Computed values

ZrVSb in I4/mmm
functional: HSE06
lowest q = 0 optical phonon frequency ν_opt (minus sign if imaginary): 94.26 1/cm

FeCoPtNi5 in Pmm2
functional: EAM (force field)
lowest q = 0 optical phonon frequency ν_opt (minus sign if imaginary): 116.2 1/cm

TiMnIrPt in Pmmm
functional: r2SCAN
remark: doubtful
lowest q = 0 optical phonon frequency ν_opt (minus sign if imaginary): 92.12 1/cm

HgZn4SeTe4 in Cm
functional: Stillinger-Weber (force field)
lowest q = 0 optical phonon frequency ν_opt (minus sign if imaginary): 41.60 1/cm

CaAuZn2Ge in I4mm
functional: r2SCAN
lowest q = 0 optical phonon frequency ν_opt (minus sign if imaginary): 66.61 1/cm

GdRhGa in P-62m
functional: MACE-MPA-0 (machine-learned potential)
lowest q = 0 optical phonon frequency ν_opt (minus sign if imaginary): 75.64 1/cm

CoPtNi6 in P-6m2
functional: PBEsol
lowest q = 0 optical phonon frequency ν_opt (minus sign if imaginary): 114.9 1/cm

MgCr5Se8 in F-43m
functional: PET-OMat-S (machine-learned potential)
lowest q = 0 optical phonon frequency ν_opt (minus sign if imaginary): 82.88 1/cm